Calculated properties

When a (10$\bar{1}$0)-oriented surface of cobalt molybdenum arsenide CoMoAs$_2$ in #194 (thickness t = 5.9 Å) is calculated with GGA-PBEsol, the density of states within about 0.2 eV of the Fermi energy is 0.908 states/eV per atom.
We ran HSE12 on the (100) surface of SrRhCoAs2 in I-4m2 (3.9 Å film) and found that its density of states within about 0.2 eV of the Fermi energy is 0.225 states/eV per atom, its spin polarization ratio near the Fermi energy is 31.87 % and its maximum atom-resolved spin moment is 2.054 Bohr magnetons.
We ran r2SCAN meta-GGA on PbSn$_2$Se$_2$Te in #156 and found that its calculated smallest direct gap is 0.373 eV.
We ran GGA-PBEsol on Ti$_6$ZnSn intermetallic in #123 and found that its density of states within about 0.4 eV of the Fermi energy is 1.201 states/eV per atom and its energy of mixing ΔE$_{mix}$ (reference states: Ti$_3$Sn and Ti$_3$Zn, both in space group Pm$\bar{3}$m) is -6.845 meV/atom.